Within PBEsol ΔSCF on r²SCAN+rVV10 geometries, a surface Cu atom (bonded to 9 Cu, and to Si of the adsorbate; level with the adsorbate-free surface's top heavy atom; Cu-Cu 2.49 to 2.56 Å, Cu-adsorbate Si 2.33 Å) beside reacted SiH3(NiPr2) (split into C6H16NSi (on Cu) and H (on Cu)) on pristine copper (111) substrate (surface coverage 1.14 nm⁻²) (remark: its lab check passed, but had no case like this; other products may be lower) is found to have a Cu 2p3/2 core-level binding energy relative to E_F (calibrated against one experimental peak) of 933.06 eV and a Cu 2p3/2 CLS relative to the substrate component of 0.25 eV.